{"compound": "TaF5 + AlH2 → TaF4 + AlH2F reaction with all species adsorbed on Al-terminated Al3Ta(110)", "method": "rev-vdW-DF2", "remark": "this method missed its lab check", "activation barrier from reactants adsorbed at infinite separation [eV]": 0.07}
{"compound": "amorphous phase of InGaZnO4 (3 K/ps quench)", "system": "O atom (bonded to 2 In and 1 Ga; 2.71 Å from the defect) at an O vacancy holding one H (charge -1; as H on metal; the missing O was bonded to 2 In and 1 Zn; nearest metals Zn at 1.4 Å, Ga at 1.5 Å, In at 2.4 Å, Zn at 2.9 Å and Zn at 3.5 Å)", "method": "DFT (r2SCAN)", "remark": "such values missed their lab check; a learned potential made the glass; metals trap two of the electrons, and in HSE06 such forms are almost never as stable as charge +1", "NQCC C_Q for ¹⁷O [MHz]": 5.85, "EFG asymmetry parameter η": 0.30}
{"compound": "B1-phase GaN with Ca occupying 4.17% and Hf occupying 4.17% of cation sites", "system": "unstressed, disorder represented by a single Ga44Ca2Hf2N48 quasirandom cell", "method": "r²SCAN+rVV10", "effective number of nearest neighbors of Ga": 5.9, "mean bond length of gallium atoms [Å]": 2.113, "effective number of nearest neighbors of Hf": 6.0, "mean bond length of hafnium atoms [Å]": 2.177, "effective number of nearest neighbors of Ca": 6.0, "mean bond length of calcium atoms [Å]": 2.301}
{"compound": "a-SiO2 on a-InGaZnO4 (model 2)", "system": "O atom (bonded to 1 Ga at 1.96 Å, 2 Zn at 1.98 to 2.12 Å and 1 In at 2.09 Å; 2.9 Å from the defect's centre; 2.8 Å into the amorphous InGaZnO4 from the interface) at an O vacancy with added 2 F (charge 0; 2.0 Å into the amorphous InGaZnO4 from the interface) in a stack", "method": "hybrid DFT (HSE06)", "remark": "one small model of the interface", "IAO-derived net atomic charge q(O) in the ground state [e]": -1.01}
{"compound": "regular-density glassy SiO2 (structure created by bond switching)", "system": "one Kr atom", "method": "PBE0-D3(BJ) on r²SCAN+rVV10 geometries", "remark": "the same calculation in r2SCAN+rVV10 missed its lab check on average over such films; the glass is a bond-switching model", "overall permeation barrier along the optimal minimum-energy path (MEP) through the glass, referenced to the isolated gas species (5-cell median) [eV]": 1.55, "overall diffusion barrier along the optimal minimum-energy path (MEP) through the glass, referenced to the lowest-energy site (5-cell median) [eV]": 1.73}
{"compound": "cubic ruthenium aluminide (RuAl)", "space_group": "Pm-3m, no. 221", "system": "free-standing [110] nanowire (d = 0.57 nm), 8-atom Al4Ru4 repeat unit", "method": "DFT (r2SCAN)", "remark": "not checked against measurements; magnetic here, unlike the bulk, perhaps spuriously", "energy per atom relative to the bulk crystal at 0 K [eV/atom]": 1.647, "effective surface energy γ_eff at 0 K (excess energy per nominal area) [J/m2]": 2.81}
{"compound": "platinum adatom on a free-standing trigonal-prismatic (2H) MoSe2 monolayer", "method": "hybrid DFT (HSE06)", "remark": "a hybrid suits the metal reservoir poorly; not checked against measurements", "E_f(q = 0), μ_Pt = μ(fcc Pt) [eV]": 2.68}
{"compound": "gas-phase dissociation SiH2(vinyl) → SiH2 + C2H3", "method": "ωB97M-V//ωB97X-D3(BJ)", "remark": "not checked against measurements", "ΔE_diss(0 K) [eV]": 3.09}
{"compound": "product complex for the gas-phase ligand-exchange reaction TiBr4 + Zn(C2H5)2 → Ti(C2H5)Br3 + Zn(C2H5)Br", "system": "singlet state", "method": "r²SCAN-D4//ωB97X-D3(BJ)", "remark": "not checked against measurements", "ΔH(298 K) relative to separated reactants [kJ mol⁻¹]": -56.7}
{"compound": "bare Ir(111)", "system": "W atom (in C4O4W; bonded to 4 C, and to 3 Ir of the surface) of reacted W(CO)6 (split into C4O4W (on Ir) and 2 × CO (on Ir)), coverage 0.98 per nm²", "method": "r²SCAN on r²SCAN+rVV10 geometries", "remark": "other products may be lower", "initial-state Bader charge of W (no core hole) [e]": 1.46, "final-state Bader charge of W, including the core-hole charge [e]": 1.05, "ΔN_Bader of the adsorbate (core-hole state minus ground state, overestimates charge transfer)": 1.09}
{"compound": "Cl-exchanged β-Si3N4(0001) (initially 6.0 OH and 6.0 NH per nm², 6.0 OH per nm² replaced by Cl)", "system": "reaction OH(surface) + 1/2 Cl2(g) → Cl(surface) + 1/2 O2(g) + 1/2 H2(g), 1.50 nm² supercell", "method": "r²SCAN+rVV10", "remark": "not checked against measurements; the starting surface has a lower form", "mean reaction energy between zero coverage and this coverage [eV]": 1.78}
{"compound": "amorphous 2:2:1 indium-gallium-zinc oxide", "system": "Ga atom (neighbours O at 1.88, 1.90, 1.97 and 2.12 Å; H at 1.66 Å; nearest metal Zn at 2.74 Å; 1.66 Å from the defect) at interstitial H (charge -1; as H on metal; nearest metals Ga at 1.7 Å, Zn at 1.8 Å, Zn at 2.7 Å, Ga at 3.0 Å and Ga at 3.1 Å)", "method": "LAK on r²SCAN geometries", "remark": "such values missed their lab check; a learned potential made the glass; usually not the lowest form at this charge", "gallium-71 quadrupolar coupling C_Q [MHz]": -23.1, "EFG asymmetry parameter η": 0.83}
{"compound": "amorphous 2:3:1 indium-gallium-zinc oxide", "system": "Ga atom (with a share of the trapped electrons; neighbours O at 1.92, 1.92, 1.96 and 2.02 Å; nearest metal Ga at 2.65 Å; 2.22 Å from the defect) at an O vacancy holding one H (charge -1; as H on metal; the missing O was bonded to 1 In and 2 Ga; nearest metals Ga at 2.0 Å, In at 2.1 Å, Ga at 2.2 Å, Ga at 2.6 Å and Ga at 3.4 Å)", "method": "DFT (r2SCAN)", "remark": "not checked against measurements; a learned potential made the glass; it may ionize in a larger cell; metals trap two of the electrons, and in HSE06 such forms are almost never as stable as charge +1; without the cell's charged background, about 0.2 eV higher per unit of positive charge; with the core hole its sign may differ", "Ga 1s BE shift (initial state only) vs. mean Ga BE of the defect-free film [eV]": -0.44, "Ga 1s binding energy shift in the initial-state approximation, relative to the same atom without the defect [eV]": 0.01}
{"compound": "a free-standing (101) film of 8 cation layers cut from polar orthorhombic (Pca21) HfO2", "system": "polar axis c, with 1 × (O replaced by NH) on each face per 36 Å² cell", "method": "r²SCAN+rVV10", "remark": "not checked against measurements; it may have no barrier to the lower form; only metastable", "mean cation Bader charge QB in cation layer 1 from the positively polarised surface [e]": 2.54, "mean cation Bader charge QB in cation layer 2 from the positively polarised surface [e]": 2.62, "mean cation Bader charge QB in cation layer 3 from the positively polarised surface [e]": 2.66, "mean cation Bader charge QB in cation layer 4 from the positively polarised surface [e]": 2.66, "mean cation Bader charge QB in cation layer 5 from the positively polarised surface [e]": 2.66, "mean cation Bader charge QB in cation layer 6 from the positively polarised surface [e]": 2.64}
{"compound": "amorphous Al2O3 surface bearing 7.2 OH groups per nm²", "system": "Mo(CO)6 adsorbed on a full inhibitor layer of benzotriazole (bound by benzotriazole + OH* → C6H4N3* + H2O; 3.6 per nm²), surface cell area 1.11 nm²", "method": "rev-vdW-DF2//r²SCAN+rVV10", "remark": "not checked against measurements; one patch of a glass that a learned potential made; the slab has a lower form", "adsorption energy for molecular (undissociated) adsorption, negative if favorable [eV]": -0.48}
{"compound": "wurtzite-type Al0.75Sc0.25N doped with zinc on 4.17% of the cation sites and oxygen on 4.17% of the anion sites", "system": "unstressed, disorder represented by a single Al34Sc12Zn2N46O2 quasirandom cell", "method": "DFT (LDA)", "remark": "not checked against measurements", "a-axis lattice parameter [Å]": 3.202, "unit-cell edge c [Å]": 4.963}